First-principles data

intermetallic ZrPd$_{2}$In(110) in No. 225, 6.9 Å film by MS-PBEl -> calculated band-gap energy 0.00 eV; vs lab value: bulk ZrPd2In (Heusler, Fm-3m): band gap 0 eV (a metal, no gap)
indium aluminum arsenide (In$_{2}$AlAs$_{3}$) in No. 5, (100)-oriented surface, 18.9 Å film by HSE12 -> calculated band-gap energy 1.70 eV
RuRh3 in I4/mmm by DFT-r2SCAN -> calculated band-gap energy 0.00 eV
CaTlTeI in R3m, sheet, 3 layers by HISS -> calculated band-gap energy 0.00 eV
intermetallic Cu$_{4}$Al, film, in (110) orientation,, about 12 Å thick ({210} on the underlying cubic axes), with Ir for the outermost Cu by DFT-PBEsol -> calculated band-gap energy 0.00 eV
Y2ScN3 in P-3m1 by HSEsol -> calculated band-gap energy 0.90 eV
intermetallic CaMgSc$_{2}$Zn$_{4}$(10$\bar{1}$0) in No. 166, 4.1 Å film by DFT-r2SCAN -> calculated band-gap energy 0.00 eV
VNICl$_{3}$ in No. 2, two-dimensional crystal, 1 layer by rVV10 -> calculated band-gap energy 1.09 eV
Pt$_{3}$V$_{2}$S$_{3}$Se$_{7}$ in No. 8, two-dimensional crystal, 2 layers by rVV10 (remark: doubtful: the gap is so narrow that the bands may be crossed or inverted) -> calculated band-gap energy 0.03 eV
barium scandium oxide (Ba$_{2}$ScO$_{4}$) in No. 139, (100)-oriented surface, 8.3 Å film by DFT-r2SCAN -> calculated band-gap energy 0.00 eV
lanthanum cobalt nickel oxide (La$_{2}$CoNiO$_{6}$) in No. 148, (11$\bar{2}$0)-oriented surface, 5.4 Å film by PBEsol+DMFT -> calculated band-gap energy 0.00 eV
Ta$_{2}$Hf$_{2}$TeSe in No. 74 by HSE06+D3(BJ) -> calculated band-gap energy 0.00 eV
calcium magnesium sulfide (Ca$_{5}$MgS$_{6}$) in No. 12 by TASK -> calculated band-gap energy 3.87 eV
niobium titanium carbide (NbTi$_{5}$C$_{6}$) in No. 12, (010)-oriented surface, 4.6 Å film by DFT-HSE06 -> calculated band-gap energy 0.00 eV
intermetallic Ti$_{4}$Ga$_{5}$Sn(110) in No. 83, 13.4 Å film by HSEsol -> calculated band-gap energy 0.00 eV
AlGa3Te2Se2 in P1 by DFT (LDA) -> calculated band-gap energy 0.59 eV